As2ScY2 (No. 127), neutral arsenic interstitial (As_i), 30-atom cell, from the pure elements by r2SCAN+SOC (remark: doubtful: it includes the strain energy of another functional's geometry) -> E_form -1.47 eV
Nb3Ru (P4/mmm), neutral Nb vacancy (next to 4 Nb and 4 Ru), 32-atom cell, Ru-rich by HSE06 (remark: doubtful: it includes the strain energy of another functional's geometry) -> E_form 3.87 eV
AsGa5In3P7 (No. 8), neutral indium monovacancy (V_In) (site 2 of 3), 32-atom cell, from the pure elements by MACE-MPA-0+D3(BJ) (machine-learned potential) -> E_form 2.71 eV
η2-AlCu, neutral aluminum monovacancy (V_Al) (next to 6 Al and 6 Cu), 30-atom cell, Al-rich by r2SCAN -> E_form 1.17 eV
RhZn15 (No. 149), neutral interstitial carbon (C_i), 48-atom cell, Rh-rich by r2SCAN -> E_form 3.09 eV
Hg2STe2Zn (No. 8), neutral sulfur monovacancy (V_S) (next to 1 Hg and 3 Zn), 36-atom cell, from the pure elements by LDA (remark: doubtful: it includes the strain energy of another functional's geometry) -> E_form 2.03 eV
Mo3S2Te6W (No. 44), neutral tellurium monovacancy (V_Te) (next to 3 Mo), 24-atom cell, from the pure elements by rVV10 (remark: doubtful: the cell isn't fully relaxed) -> E_form 2.65 eV
C2P2TiV3 (No. 156), neutral interstitial nitrogen (N_i), 32-atom cell, from the pure elements by LDA (remark: doubtful: it includes the strain energy of another functional's geometry) -> E_form 1.14 eV
AuBi2Y (No. 12), neutral bismuth monovacancy (V_Bi) (12-fold site), 32-atom cell, from the pure elements by LDA (remark: doubtful: it includes the strain energy of another functional's geometry) -> E_form 1.08 eV
YScCu (P4/nmm), neutral Cu vacancy, 24-atom cell, from the pure elements by BLYP (remark: doubtful: it includes the strain energy of another functional's geometry) -> E_form 1.43 eV
Mo2V3 (No. 166), neutral vanadium monovacancy (v_V) (next to 7 Mo and 7 V), 35-atom cell, Mo-rich by PBEsol -> E_form 3.27 eV
Ir7Zn (No. 225), neutral interstitial carbon (C_i), 32-atom cell, Ir-rich by SCAN+rVV10 (remark: doubtful: it includes the strain energy of another functional's geometry) -> E_form 1.43 eV
Bi5Ca8S (No. 82), neutral bismuth monovacancy (V_Bi) (site 1 of 2), 28-atom cell, from the pure elements by r2SCAN -> E_form 1.48 eV
CMo2Si2Sr (No. 123), neutral molybdenum interstitial (Mo_i), 24-atom cell, from the pure elements by r2SCAN -> E_form 4.53 eV
GaZnZr4 (No. 97), neutral zirconium interstitial (Zr_i), 24-atom cell, from the pure elements by PET-OMat-S (machine-learned potential) -> E_form 3.36 eV
hexagonal copper(I) phosphide, neutral copper monovacancy (V_Cu) (site 3 of 4), 24-atom cell, P-rich by PBEsol -> E_form -0.22 eV
Co2MoRu7 (No. 8), neutral cobalt monovacancy (V_Co) (site 1 of 2), 30-atom cell, from the pure elements by r2SCAN+rVV10 -> E_form 2.26 eV
Mo2TaW5 (No. 139), neutral tungsten antisite on the molybdenum site (W_Mo), 32-atom cell, from the pure elements by PBEsol -> E_form -0.01 eV
Mn3Nb2Ta (No. 123), neutral manganese monovacancy (V_Mn) (next to 4 Nb and 4 Ta), 24-atom cell, from the pure elements by PET-OMat-S (machine-learned potential) -> E_form 1.96 eV
As3Ga2In5Sb4 (No. 8), neutral antimony antisite on the indium site (Sb_In) (site 5 of 5), 42-atom cell, from the pure elements by LDA (remark: doubtful: it includes the strain energy of another functional's geometry) -> E_form 1.24 eV
CuMgO4Pd (No. 74), neutral copper monovacancy (V_Cu), 28-atom cell, from the pure elements by MACE-MPA-0 (machine-learned potential) -> E_form 1.66 eV
Cu3Zn (No. 12), neutral copper antisite on the zinc site (Cu_Zn), 32-atom cell, Zn-rich by r2SCAN+D3(BJ)-ATM -> E_form 0.42 eV
Mo2NbSe2Te4 (No. 156), neutral molybdenum monovacancy (V_Mo) (site 2 of 2), 36-atom cell, from the pure elements by rVV10 -> E_form 2.52 eV
AlGa7S3Se5 (No. 156), neutral sulfur monovacancy (V_S) (site 2 of 3), 48-atom cell, from the pure elements by LDA (remark: doubtful: it includes the strain energy of another functional's geometry) -> E_form 3.39 eV
B3Ir3Ni (No. 148), neutral nickel monovacancy (V_Ni), 28-atom cell, from the pure elements by PET-OMat-S (machine-learned potential) -> E_form 1.58 eV
InNaP (No. 12), neutral phosphorus interstitial (P_i), 36-atom cell, from the pure elements by vdW-DF3-opt1 (remark: doubtful: it includes the strain energy of another functional's geometry) -> E_form 0.85 eV
Bi3SbTe4Y8 (No. 166), neutral interstitial boron (B_i), 32-atom cell, from the pure elements by SOGGA11 (remark: doubtful: it includes the strain energy of another functional's geometry) -> E_form 2.59 eV
AlCd2LiSe4 (No. 82), neutral lithium antisite on the cadmium site (Li_Cd) (site 2 of 2), 40-atom cell, from the pure elements by WC (remark: doubtful: it includes the strain energy of another functional's geometry) -> E_form 0.25 eV
BaAuIn3 (I4mm), neutral In vacancy (4-fold site), 25-atom cell, from the pure elements by r2SCAN -> E_form 1.22 eV
Cu2ZnZr2 (No. 127), neutral zinc monovacancy (V_Zn), 30-atom cell, from the pure elements by r2SCAN+SOC (remark: doubtful: it includes the strain energy of another functional's geometry) -> E_form 2.70 eV
F6LiRu (No. 149), neutral lithium interstitial (Li_i), 24-atom cell, from the pure elements by SevenNet-l3i5 (machine-learned potential) -> E_form -4.73 eV
Rh5CuAl4 (P4/mmm), neutral Rh-on-Al antisite (8-fold site), 40-atom cell, from the pure elements by r2SCAN+SOC (remark: doubtful: it includes the strain energy of another functional's geometry) -> E_form 3.53 eV